DFT results

CsKNa2Te2 in P4mm was studied in HSE, where its calculated VBM–CBM gap equals 2.67 eV.
Within HSE, ordered Ti0.5Zr0.5B in No. 38 is found to have a formation energy per atom of -0.80 eV/atom.
Co2AuCu in No. 123 was studied in HSE, where its isotropic aggregate VS equals 1.882 km s⁻¹ and its elastic Debye temperature θD equals 263.7 K.
Within PET-OMat-S (machine-learned potential), Co4Ni in No. 71 (remark: without LO-TO splitting) is found to have a highest optical phonon frequency at Γ of 243 cm⁻¹.
Within LDA, RuRhAl2 in No. 123 is found to have a softest optical mode frequency at q = 0 (negative if unstable) of 152.0 cm⁻¹.
MgBe2Se2S in No. 9 was studied in GGA-PBEsol, where its me* equals 0.38 m_e.
Within PBEsol+SOC, Mg2Co3As in R-3m is found to have a DOS within ~0.2 eV of EF of 0.876 states/eV per atom, a largest single-site spin moment (m_max) of 0.732 μ_B and a maximum magnitude of the site-projected orbital moment of 0.071 μ_B.
MgHg2Zn3Se6 in No. 156 was studied in HSE, where its calculated minimum direct band gap equals 1.141 eV and its hole effective mass mh* harmonically averaged over directions equals 0.327 m_e.
Within r²SCAN, YHfPt4Ge2 in P-6m2 is found to have an electron-phonon resistivity at 300 K of 15.4 uOhm cm.
Within HSE, NbNi2Si2 in No. 139 is found to have a softest optical mode frequency at q = 0 (negative if unstable) of 161.6 cm⁻¹.
MgSiF6 in Fm-3m was studied in SevenNet-0 (machine-learned potential) (remark: without LO-TO splitting), where its highest optical phonon frequency at Γ equals 714 cm⁻¹.
Within r²SCAN, B4P2AsSb in Amm2 is found to have a me* of 0.30 m_e.